* ordered W0.875Mo0.125 [No. 200]: DFT-PBEsol density of states within about 0.2 eV of the Fermi level 0.326 states/eV per atom